Calculated properties

* tetragonal Mg<sub>5</sub>Ga<sub>4</sub>Bi [P4/mmm, #123]: r²SCAN average Bader volume of Mg 7.2 Å^3, average Bader volume of Ga 32.0 Å^3, average Bader volume of Bi 39.5 Å^3
* monoclinic TlBe<sub>2</sub>F<sub>5</sub> [C2/c, #15]: r²SCAN average Bader volume of Tl 31.0 Å^3, average Bader volume of Be 1.3 Å^3, average Bader volume of F 15.8 Å^3
* cubic ScAg<sub>3</sub> [Pm-3n, #223]: r²SCAN average Bader volume of Sc 11.3 Å^3, average Bader volume of Ag 20.4 Å^3
* rhombohedral Gd<sub>3</sub>ScO<sub>6</sub> [R-3, #148]: r²SCAN average Bader volume of Gd 15.2 Å^3, average Bader volume of Sc 8.5 Å^3, average Bader volume of O 15.4 Å^3
* Ba8Sr2In [P-1]: r²SCAN average Bader volume of Ba 53.8 Å^3, average Bader volume of Sr 68.6 Å^3, average Bader volume of In 74.1 Å^3
* MnNi4Cu [P21/m]: r²SCAN average Bader volume of Mn 10.2 Å^3, average Bader volume of Ni 11.4 Å^3, average Bader volume of Cu 11.2 Å^3
* YbPtGe2 [Immm]: r²SCAN average Bader volume of Yb 15.9 Å^3, average Bader volume of Pt 23.3 Å^3, average Bader volume of Ge 18.9 Å^3
* monoclinic NiPt<sub>2</sub>Te<sub>6</sub> [C2/m, #12]: r²SCAN+rVV10 average Bader volume of Ni 12.5 Å^3, average Bader volume of Pt 20.3 Å^3, average Bader volume of Te 30.1 Å^3
* monoclinic In<sub>2</sub>Te<sub>3</sub> (indium sesquitelluride) [Cm, #8]: r²SCAN+rVV10 average Bader volume of In 21.6 Å^3, average Bader volume of Te 40.8 Å^3
* rhombohedral Fe<sub>3</sub>Cm(BO<sub>3</sub>)<sub>4</sub> [R32, #155]: r²SCAN+U average Bader volume of Fe 7.6 Å^3, average QTAIM atomic volume of Cm 17.0 Å^3, average Bader volume of B 1.5 Å^3, average Bader volume of O 13.1 Å^3
* tetragonal Ti<sub>2</sub>MnNiPt<sub>2</sub>Ga<sub>2</sub> [P-4m2, #115]: r²SCAN average Bader volume of Ti 9.6 Å^3, average Bader volume of Mn 12.4 Å^3, average Bader volume of Ni 13.1 Å^3, average Bader volume of Pt 21.2 Å^3, average Bader volume of Ga 13.5 Å^3
* infinite-layer SrCuO<sub>2</sub>: r²SCAN average Bader volume of Sr 15.4 Å^3, average Bader volume of Cu 12.0 Å^3, average Bader volume of O 12.6 Å^3
* hexagonal Ca<sub>2</sub>Cu<sub>3</sub>Ge [P6<sub>3</sub>/mmc, #194]: r²SCAN average Bader volume of Ca 13.5 Å^3, average Bader volume of Cu 18.2 Å^3, average Bader volume of Ge 23.0 Å^3
* YMgZn2 [Fm-3m]: r²SCAN average Bader volume of Y 16.6 Å^3, average Bader volume of Mg 6.8 Å^3, average Bader volume of Zn 27.4 Å^3
* tetragonal CuGa<sub>5</sub> [I4/mcm, #140]: r²SCAN average Bader volume of Cu 13.7 Å^3, average Bader volume of Ga 17.2 Å^3
* hexagonal yttrium(III) hydride [P-3c1, #165]: r²SCAN average Bader volume of Y 13.7 Å^3, average Bader volume of H 8.2 Å^3
* MgTeO3·6H2O [R3]: r²SCAN+rVV10 average Bader volume of Mg 4.7 Å^3, average Bader volume of H 1.6 Å^3, average Bader volume of Te 21.6 Å^3, average Bader volume of O 17.4 Å^3
* Cs3HgI3 [R-3]: r²SCAN+rVV10 average Bader volume of Cs 41.0 Å^3, average Bader volume of Hg 48.2 Å^3, average Bader volume of I 60.4 Å^3
* monoclinic NiRh<sub>6</sub>Pd [C2/m, #12]: r²SCAN average Bader volume of Ni 10.3 Å^3, average Bader volume of Rh 14.0 Å^3, average Bader volume of Pd 13.8 Å^3
* ZrCu4Al2 [P21/m]: r²SCAN average Bader volume of Zr 14.4 Å^3, average Bader volume of Cu 16.6 Å^3, average Bader volume of Al 8.8 Å^3
* hexagonal TiTe (titanium(II) telluride) [P6<sub>3</sub>/mmc, #194]: r²SCAN average Bader volume of Ti 12.7 Å^3, average Bader volume of Te 33.6 Å^3
* rhombohedral CuNbF<sub>6</sub> [R-3, #148]: r²SCAN average Bader volume of Cu 11.0 Å^3, average Bader volume of Nb 8.9 Å^3, average Bader volume of F 14.9 Å^3
* orthorhombic LaY<sub>3</sub>S<sub>4</sub> [Cmmm, #65]: r²SCAN average Bader volume of La 21.8 Å^3, average Bader volume of Y 15.6 Å^3, average Bader volume of S 27.2 Å^3
* monoclinic Ba<sub>6</sub>CuAg<sub>3</sub> [P2<sub>1</sub>/m, #11]: r²SCAN average Bader volume of Ba 41.9 Å^3, average Bader volume of Cu 38.8 Å^3, average Bader volume of Ag 45.1 Å^3